- MnSn [P6/mmm], (10-11) surface, ending in Sn over MnSn: r2SCAN electron work function 4.52 eV
- CrMoY₂Si₂C(100) [Cm], Y termination above C: r2SCAN electron work function 2.56 eV
- SnNi₂Tm₂(100) [P4/mbm], Tm termination above Ni: r2SCAN electron work function 3.15 eV
- EuAuIn4 [Cmcm], (001) surface, ending in half a plane of EuAuIn over In: r2SCAN electron work function 3.64 eV
- PtCo₅S₈(100) [F4̄3m], half a layer of Co termination above 2 S: r2SCAN electron work function 5.31 eV
- SnNi₂BiO₆(0001) [R3], Ni termination above 3 O and Sn: r2SCAN electron work function 5.70 eV
- Ir₂Zr₄N(100) [Fd3̄m], half a layer of Zr termination above Zr: r2SCAN electron work function 3.35 eV
- RhScGe(112̄1) [P6̄2m], RhGe termination above Sc: r2SCAN electron work function 4.39 eV
- TiNiGa [P-62m], (11-20) surface, ending in Ti over 3 Ni: r2SCAN electron work function 4.00 eV
- Ti2OF5 [I4/mmm], (101) surface, ending in half a plane of F over Ti: r2SCAN electron work function 5.58 eV
- CrAs(0001) [P6₃/mmc], Cr termination above As: r2SCAN electron work function 3.53 eV
- Y₃As₂Te(0001) [P3̄m1], half a layer of Te termination above Y: r²SCAN+rVV10 electron work function 4.47 eV